{"compound": "Rb2NaRhI2Br4", "space_group": "C2/m, no. 12", "method": "HSE06 hybrid DFT", "remark": "doubtful: it includes the strain energy of another functional's geometry", "alloy formation enthalpy from the P-3m1 parent compounds Rb2NaRhBr6 and Rb2NaRhI6 [meV atom⁻¹]": -1.251}